[DFT-HSE06] LiLaNiSi [F4̄3m]: calculated minimum direct energy gap = 1.106 eV
[HSE06+D3(BJ)] Sc₂Bi₂Sb₂Te₉ [Cm], external pressure of 2 GPa: calculated minimum direct energy gap = 1.017 eV
[rev-vdW-DF2] GaBN₂ [Aem2]: calculated minimum direct energy gap = 3.174 eV
[DFT-HSE06] Bi3SbSe3 [P21/m]: calculated minimum direct energy gap = 0.835 eV
[evGW0@r²SCAN] Li3LaAs2 [P-3m1]: calculated minimum direct energy gap = 1.421 eV, optical transition energy (median) = 3.889 eV
[DFT-r2SCAN] CSe₂ [P4₂/mnm], external pressure of 0.5 GPa: calculated minimum direct energy gap = 2.282 eV
[DFT-r2SCAN] AuBGeS₄ [I4̄]: calculated minimum direct energy gap = 1.772 eV
[DFT-HSE06] ZnTa2O6 [P42/mnm], +1.5% biaxial strain in the (100) plane, other dimensions held: calculated minimum direct energy gap = 4.311 eV, optical transition energy (median) = 8.369 eV; vs lab value: unstrained ZnTa2O6 (Pbcn): band gap = 4.36 eV
[HSE06+D3] CHP5O3 [Cc]: calculated minimum direct energy gap = 1.786 eV, harmonic mean of the directional hole effective masses = 1.261 m0
[DD-r²SCANH] BaWO₄ [I4₁/amd]: calculated minimum direct energy gap = 7.840 eV
[mBEEF] CH₄ [I4̄3m], external pressure of 1 GPa: calculated minimum direct energy gap = 9.091 eV
[GLLB-SC] Cd₇BeS₆Se₂ [P3m1]: calculated minimum direct energy gap = 1.694 eV
[DFT-HSE06] Cs₃Rb₂CuBiSb [R3m], external pressure of 2 GPa: calculated minimum direct energy gap = 2.047 eV, harmonic mean of the directional hole effective masses = 1.006 m0
[r²SCAN+D3(BJ)] NbSI₂ [C2], using the NbSBr₂ cell parameters: calculated minimum direct energy gap = 1.150 eV
[revPBE0] stannite Cu₂ZnGeS₄, strained +4.5% in shear between [001] and [100]: calculated minimum direct energy gap = 2.359 eV, optical transition energy (median) = 7.243 eV; vs lab value: unstrained Cu2ZnGeS4 (stannite, I-42m): band gap = 2.25 eV (300 K, direct)
[HSE06@PBE] Ba2HfO4 [I4/mmm], -0.5% biaxial strain in the (110) plane: calculated minimum direct energy gap = 5.191 eV